DFT results

| crystal | symmetry | case | theory | remark | γ$_{surf}$ [J m⁻²] |
|---|---|---|---|---|---|
| Pt$_5$B$_2$(310) | C2/c | - | r2SCAN+rVV10 | - | 1.9 |
| Co$_7$ZrY(11$\bar{2}$9) | R$\bar{3}$m | - | r2SCAN meta-GGA | - | 2.1 |
| Zr$_8$O$_2$N$_3$(20$\bar{1}$) | C2/m | - | r2SCAN meta-GGA | - | 1.9 |
| hexagonal holmium manganese germanide HoMn$_6$Ge$_6$(20$\bar{2}$1) | P6/mmm | - | r2SCAN meta-GGA | - | 1.4 |
| Ta3NbC4 | P-6m2 | (10-10) surface | r2SCAN meta-GGA | - | 2.5 |
| La$_3$O$_3$Se(001) | C2/m | - | r2SCAN meta-GGA | - | 0.4 |
| InCu$_3$O$_6$(10$\bar{1}$1) | R$\bar{3}$ | - | r2SCAN meta-GGA | - | 0.6 |
| MoN(10$\bar{1}$3) | P6$_3$/mmc | - | GGA-PBEsol | - | 2.4 |
| Ir$_5$Nb$_3$(021) | Cmmm | - | r2SCAN meta-GGA | - | 2.9 |
| Cu5Ag3 | P4/mmm | (001) surface | RPBE | - | 0.6 |
| Ta$_8$ScLa$_7$O$_8$N$_{16}$(012) | P1 | - | r2SCAN meta-GGA | - | 1.4 |
| ZrGeTe$_3$(103) | Pnma | - | r2SCAN meta-GGA | - | 0.1 |
| ZrAgCsTe$_3$(11$\bar{1}$) | P2$_1$/m | - | r2SCAN+rVV10 | - | 0.4 |
| SbAsO$_4$(001) | P2$_1$/m | - | r2SCAN+rVV10 | - | 0.3 |
| AuAg(02$\bar{2}$1) | R$\bar{3}$m | - | r2SCAN meta-GGA | - | 1.0 |
| NbTa$_2$C$_2$(10$\bar{1}$) | C2/c | - | r2SCAN meta-GGA | - | 2.3 |
| monoclinic terbium palladium selenide Tb$_6$PdSe$_5$(131) | C2/m | - | r2SCAN meta-GGA | - | 0.7 |
| Mg3HgTe4 | P-43m | (210) surface | r2SCAN meta-GGA | - | 0.4 |
| Sn$_2$Cd$_2$Sb$_3$P(110) | C2 | - | r2SCAN+rVV10 | - | 0.6 |
| Ca16HfGe15O48 | P-1 | (211) surface | r2SCAN meta-GGA | - | 1.4 |
| Sr2Cr2F10·H2O | Cmce | (001) surface | r2SCAN+U | - | 0.6 |
| Ag$_2$Se(210) | Pnma | - | r2SCAN meta-GGA | perhaps lowered by a distortion | 0.4 |
| ferroelectric Nb$_2$Bi$_2$SrO$_9$(511) | - | - | r2SCAN meta-GGA | - | 0.9 |
| ZrTi2N | P63/mmc | (20-21) surface | r2SCAN meta-GGA | - | 2.0 |
| HfNi2Si3 | I4/mmm | (112) surface, no spin | r2SCAN meta-GGA | - | 2.0 |
| PdNi$_2$Hf$_2$(110) | P4/mbm | ISPIN = 1 | r2SCAN meta-GGA | - | 2.1 |
| mullite-type PbAlO$_4$B(012) | - | - | r2SCAN meta-GGA | - | 0.8 |
| orthorhombic ZnSiN$_2$(320) | Pna2$_1$ | - | r2SCAN meta-GGA | may be polar | 2.4 |
| Nd$_3$Te$_2$(201) | Pnma | - | r2SCAN meta-GGA | - | 0.8 |
| SnZr$_2$N(20$\bar{2}$1) | P6$_3$/mmc | - | r2SCAN meta-GGA | - | 1.4 |
| LaNi2Rh3 | P6/mmm | (11-20) surface, no spin | r2SCAN meta-GGA | - | 2.0 |
| YRb$_3$F$_6$(310) | I4/mmm | - | r2SCAN meta-GGA | perhaps lowered by a distortion | 0.1 |